Calculated properties

compound  space group  system  theory  remark  result
cubic magnesium oxide  Fm-3m  cleavage fracture on (111) planes, cut between atomic planes 1.21 Å apart, with O outermost on one side and Mg on the other  r²SCAN  may depend on the slab's thickness  largest local moment μ_max in the unrelaxed, widely separated halves 0.86 Bohr magnetons
baddeleyite-type hafnium oxide  -  S_O–V_O center, on the O site with 3 Hf neighbours at a mean 2.08 Å and the O site with 3 Hf neighbours at a mean 2.08 Å, net spin 1 μB at charge +3 and 0 μB at charge +2, in a metastable form at charge +3  HISS  it has rearranged away from the named sites; one charge is never the lowest (negative U)  ΔQ in the one-dimensional configuration coordinate diagram (+3/+2) 3.33 amu^½ Å; largest atom displacement on changing charge state, +3/+2 0.22 Å
α-cristobalite SiO2(101) with 4.9 single silanols per nm²  -  band of the O-H stretch of weakly hydrogen-bonded OH bonded to Si (the lower in wavenumber of 2 such; 2 modes per cell) at the reacting site before the step O-H* + HfI4 → O-HfI3* + HI, 1.6 nm² cell  HSE06-D3(BJ)  such values missed their lab check in r2SCAN+rVV10  harmonic freq. (intensity-weighted avg.) 3777 cm^-1
substitutional B at the Si of a dangling bond backed by two N and one O, close to the interface between a Si2N2O overlayer and Si(001)  -  3.4 Å into the amorphous Si2N2O from interface 2  r²SCAN  one site in one model; shallow levels aren't counted  defect charge stable across the Si bandgap 0.00 e
reaction HCO* → CH* + O* on Si-terminated ZrSi2(021) (axes c < a < b)  -  -  optB88-vdW//rev-vdW-DF2  the same calculation in rev-vdW-DF2 missed its lab check; no saddle was found on the path  Ea along the proposed path (from the adsorbed reactant) 0.55 eV
H-covered Si(001)-(2×1) with rebonded SB step edges, apart from the reacting sites  -  reaction SiH2Br2(g) → SiH2Br* + Br* (dissociative adsorption) at two neighbouring rebonded atoms at a step's foot (bare Si and bare Si), 4.73 nm² cell  HSE06-D3(BJ)//r²SCAN+rVV10  r2SCAN+rVV10 missed its lab check on barriers; a lower path may exist  activation energy with respect to the adsorbed reactant -0.01 eV; transition-state energy relative to the separated reactants -0.64 eV; reverse activation energy 2.32 eV; overall energy barrier (largest rise from any state to a later one) 0.00 eV
tetragonal WSi2(110) ∥ 3C-SiC(111) (Si-terminated) coincidence interface with Ru on an W site  -  one solute atom per 0.71 nm², matched at 4:9 surface cells, rotated by 0.2°, SiC strained by -1.7% and -2.5%  GGA-PBEsol  the same calculation in r2SCAN missed its lab check; an idealized interface, with no sites tried inside the SiC  Rice-Wang ΔW_sep per solute, solute retained on the cleaved WSi2 surface (< 0 embrittling) -0.11 eV
a-Al2O3 surface at a coverage of 7.2 OH/nm²  -  band of the O-H stretch of hydrogen-bonded OH bonded to two Al (the lower in wavenumber of 2 such; one mode per cell) at the reacting site before the step O-H* + HfCl4 → O-HfCl3* + HCl, 1.1 nm² cell  r²SCAN+rVV10  such values missed their lab check in r2SCAN+rVV10; one small patch, and a learned potential made the glass; other bonds also changed, which the equation doesn't show; rough for a hydrogen-bonded group  anharmonic vibrational frequency in the Morse approximation 3192 cm^-1
a-In-Zn-O (cation ratio In:Zn = 1:3)  -  O atom (bonded to 3 In and 1 Zn at 1.98 to 2.26 Å), defect-free, quenched sample 7  r²SCAN with semicore states  such values missed their lab check; a learned potential made the glass; the sign means little, as η is near 1  ¹⁷O quadrupolar coupling constant C_Q 2.26 MHz
bixbyite In2O3  Ia-3  interstitial F next to interstitial H, net spin 1 μB at charge +1 and 0 μB at charge 0  HISS  such values missed their lab check  vertical emission energy for radiative capture of an electron by the defect in charge state +1 1.58 eV
subsurface F migration toward the (111) surface of Rh  -  the most weakly bound atom of an adsorbed layer of 5.3 F atoms/nm² (3 per cell), with the others left on the surface, from its most stable site 2.15 to 4.3 Å deep to that on the surface  BEEF-vdW + harmonic transition-state theory on rescaled rev-vdW-DF2 geometries and vibrations  not checked against measurements; a host atom moved far off its site; metastable, as a structure with a displaced host atom lies lower; a lower route may have been missed  log₁₀ k (T = 200 °C, k in s⁻¹) 2.0; log₁₀ k (T = 300 °C, k in s⁻¹) 3.8; log₁₀ k (T = 400 °C, k in s⁻¹) 5.0
amorphous InGaZnO4 of low density (5.53 g/cm³)  -  Ga atom (bonded to 4 O; to 5 O without the defect; 2.26 Å from the defect) at an O vacancy (charge +2; the missing O was bonded to 1 In, 1 Ga and 2 Zn; nearest metals Zn at 1.5 Å, Ga at 2.3 Å, In at 2.4 Å, Ga at 3.2 Å and Zn at 3.3 Å)  LAK on r²SCAN geometries  such values missed their lab check; a learned potential made the glass; the sign means little, as η is near 1  C_Q(⁷¹Ga) -13.8 MHz
tetragonal GaAlSb2  P-4m2  B_Al defect, an ordered alloy  r²SCAN+rVV10 with HSE06 band edges  -  stable dopant charge state q (the only one) 0.00 e
In-Ga-Zn oxide (amorphous, 5:1:6 metal atomic ratio)  -  O atom (bonded to 2 In and 2 Zn; 3.12 Å from the defect) at an O vacancy holding one H (charge -1; as H on metal; the missing O was bonded to 4 Zn; nearest metals Zn at 1.8 Å, Zn at 1.9 Å, Zn at 2.1 Å, Zn at 2.1 Å and Ga at 3.5 Å)  HSE06 on r²SCAN geometries  such values missed their lab check; a learned potential made the glass; it may ionize in a larger cell; metals trap two of the electrons, and in HSE06 such forms are almost never as stable as charge +1  ¹⁷O quadrupolar coupling constant C_Q -1.81 MHz
reaction Cu(dmap)* → Cu(CH3N(CH3)CH2C(CH3)O)* + H* on Al/Cu-terminated η2-CuAl(001) (axes b < c < a)  -  dmap: 1-dimethylamino-2-propoxide  RPBE//rev-vdW-DF2  this method puts whole depositions too far uphill  reaction energy with each species adsorbed separately 0.64 eV
In-Ga-Zn oxide (amorphous, 3:2:1 metal atomic ratio)  -  O atom (bonded to 2 In and 1 Ga; 2.91 Å from the defect) at interstitial H (charge -1; as H on metal; nearest metals Ga at 1.6 Å, In at 2.3 Å, Zn at 2.7 Å, In at 2.8 Å and In at 3.3 Å)  r²SCAN  such values missed their lab check; a learned potential made the glass; usually not the lowest form at this charge; the sign means little, as η is near 1  ¹⁷O quadrupolar coupling constant C_Q 4.73 MHz; η (EFG) 0.94
CF on clean monoclinic ZrO2(-111)  -  coverage 0.75 per nm², intact  r²SCAN+rVV10  at best metastable, as a reacted form is lower in r2SCAN+rVV10; a bond of the surface opens  deformation energy of the substrate 1.39 eV; E(adsorbate in adsorbed geometry) − E(relaxed free adsorbate) 0.11 eV; interaction energy of the deformed adsorbate and surface -4.12 eV; E_ads,nl (nonlocal dispersion part of the adsorption energy) -0.13 eV; change in zero-point energy upon adsorption 0.10 eV; highest normal-mode wavenumber of the adsorbate in the harmonic approximation 1153 cm^-1
outward diffusion of Cl at the Co/Si-terminated CoSi2(110) surface  -  1.2 Cl atoms/nm², from its most stable site 2.15 to 4.3 Å deep to that up to 2.15 Å deep  BEEF-vdW on rescaled rev-vdW-DF2 geometries  not checked against measurements; metastable, as a structure with a displaced host atom lies over 1 eV lower; a lower route may have been missed; the saddle leads to a state with a displaced host atom; not the effective barrier, as the route passes a lower minimum that would trap the atom  transition-state energy relative to the initial state, excluding zero-point energy 0.56 eV
dissociation of adsorbed CF2CCHC(CF2)OH into CF2CCHC(CF2)O* and H* on Al-terminated θ-CuAl2(001)  -  -  harmonic transition-state theory on RPBE//rev-vdW-DF2  the surface itself rearranges  200 °C forward rate constant, log10(k/s⁻¹) 5.8; 300 °C forward rate constant, log10(k/s⁻¹) 7.1; 400 °C forward rate constant, log10(k/s⁻¹) 8.0; log10 of the backward rate constant in site⁻¹ s⁻¹ at 300 °C and unit coverages -0.6
clean NiO(100) slab  -  reaction Ni* + ZrCl4(g) → [1 Zr in Ni's place, with 2 Cl adsorbed]* + NiCl2(g) at a top Ni atom (originally bonded to 5 O), 1.38 nm² cell  r²SCAN+rVV10  not checked against measurements  ΔE_conv -1.47 eV
In-Ga-Zn oxide (amorphous, 1:4:1 metal atomic ratio)  -  O atom (bonded to 3 Ga; 2.69 Å from the defect) at an O vacancy holding one H (charge -1; as H on metal; the missing O was bonded to 1 In and 2 Ga; nearest metals In at 1.7 Å, Ga at 1.9 Å, Ga at 1.9 Å, Ga at 3.2 Å and Ga at 3.6 Å)  r²SCAN  not checked against measurements; a learned potential made the glass; metals trap two of the electrons, and in HSE06 such forms are almost never as stable as charge +1; without the cell's charged background, about 0.2 eV higher per unit of positive charge; with the core hole its sign may differ  O 1s binding energy shift without final-state effects, relative to the O average in the defect-free film 0.47 eV; ΔEB(O 1s, initial state) with respect to the same site in the defect-free cell 0.12 eV
(2×2)-O/Ru(0001) (0.25 ML, hcp hollow)  -  C atom (bonded to 3 H and Si; one of 3 alike) of intact adsorbed SiMe3(OH), coverage 0.99 per nm²  PBEsol ΔSCF on r²SCAN+rVV10 geometries  not checked against measurements; the hole is probably overscreened in this small cell  core-level C 1s binding-energy shift (relative to C bonded to 3 H and Si in gaseous SiMe3(OH), after adding the adsorbate-free surface's work function) -0.62 eV
hexagonal aluminum nitride  P6_3mc  Si substituting for Al at an undissociated basal screw dislocation, Burgers vector 1/3⟨11-20⟩, line along ⟨11-20⟩, core structure: shuffle set, in the middle of a six-membered ring, one defect per 12.4 Å of line  HSE06 on r²SCAN geometries  the same calculation in r2SCAN missed its lab check in Si  dislocation binding energy for a Fermi level 0.27 eV above the valence band maximum, positive if attractive 0.13 eV; dislocation binding energy for a Fermi level 5.28 eV above the valence band maximum, positive if attractive 2.62 eV
zinc-blende gallium arsenide  -  O_As–H_i center, net spin 0 μB at charge +2 and 1 μB at charge +1  r²SCAN  one charge is never the lowest (negative U); this method missed its lab check  (+2/+1) double donor level above the valence band 0.27 eV; (+2/+1) double donor level below the conduction band 0.68 eV
amorphous Ga2O3 (a-Ga2O3)  -  O atom (bonded to 3 Ga; 3.15 Å from the defect) at an O vacancy holding two H (charge 0; as two H on metals; the missing O was bonded to 3 Ga; nearest metals Ga at 1.9 Å, Ga at 2.2 Å, Ga at 2.6 Å, Ga at 2.7 Å and Ga at 2.9 Å)  LAK on r²SCAN geometries  such values missed their lab check; a learned potential made the glass  ¹⁷O quadrupolar coupling constant C_Q 4.50 MHz
SiHCH3* → CH3* + SiH* step on the ScSi(010) slab with Sc and Si in its terminating layer (bulk axis order c < a < b)  -  -  rev-vdW-DF2  -  C-Si bond length in the transition state (breaking bond) 2.75 Å; abs(ν_imag) at the TS, rigid slab 210 cm^-1; q_ads(TS), net Bader charge -1.06 e; zero-point energy contribution to the forward activation barrier -0.09 eV
amorphous In-Ga-Zn oxide (In:Ga:Zn = 1:3:6)  -  O atom (bonded to 4 Zn at 1.97 to 2.07 Å), defect-free, quenched sample 7  LAK on r²SCAN geometries  such values missed their lab check; a learned potential made the glass  ¹⁷O quadrupolar coupling constant C_Q 1.88 MHz
hexagonal tantalum disilicide  P6_222  O_i defect, another low site, O next to 2 Si and 2 Ta, 1.40 Å from the nearest ideal Si site  RPBE on rescaled r²SCAN geometries  not checked against measurements  ZPE-uncorrected site energy measured from the r2SCAN-preferred oxygen site (2-fold coordinated by silicon) 0.07 eV
a-In-Ga-O (cation ratio In:Ga = 1:5)  -  O atom (bonded to 2 In and 2 Ga; 3.20 Å from the defect) at interstitial H (charge +1; as a hydroxyl; nearest metals Ga at 2.5 Å, Ga at 2.6 Å, In at 2.8 Å, Ga at 2.8 Å and Ga at 2.8 Å)  r²SCAN  such values missed their lab check; a learned potential made the glass; includes a lasting rearrangement of the glass  ¹⁷O quadrupolar coupling constant C_Q 1.97 MHz; η (EFG) 0.81
BP (F-43m) at 3.12% C occupancy of the P site (1.3×10²¹ C atoms per cm³)  -  periodic array of neutral dopants, at the undoped r2SCAN lattice, no spin-orbit coupling  HSE06 on r²SCAN geometries  not checked against measurements  number of mobile holes per impurity atom 1; computed Eg (undoped host) 1.963 eV
bare Ir(111) slab  -  O atom (in C3NiO3; bonded to C; O-C 1.14 Å) of the adsorbed product of the step Ni(CO)4 → Ni(CO)3* + CO*, coverage 0.98 per nm²  r²SCAN on r²SCAN+rVV10 geometries  the product may have lower forms  Q_Bader of O (ground state) -1.10 e
H in place of one Pd atom in the top plane of the Pd(111) surface  -  H sits at the side of the vacancy, whose formation is included  BEEF-vdW on rescaled rev-vdW-DF2 geometries  the same calculation in rev-vdW-DF2 missed its lab check on pure metals  defect formation energy of substitutional H at Pd site, referenced to gaseous ½ H2 and elemental solid Pd 0.56 eV; segregation energy ΔE_seg referenced to a like site 4.5 Å beneath the surface (negative values favour this site) -0.49 eV